{"compound": "monoclinic C7H7CaNO6", "space_group": "C2/c", "method": "r2SCAN+rVV10", "calculated electronic band gap [eV]": 3.9}